Computed values

## bare Cu2O(111), surface Cu atom (bonded to O; 3.2 Å below the adsorbate-free surface's top heavy atom; one of 6 alike) beside reacted AlMe3 (split into CH3Al (on O), CH3 (on O) and CH3CuO (with CuO from the slab, with no bond to the surface)), coverage 0.81 per nm²
r2SCAN+rVV10 results
remark: another termination may be more stable; the surface is metastable, as it has a lower form; includes a rearrangement of the slab; other products may be lower
bond length d(Cu-O): 1.95 Å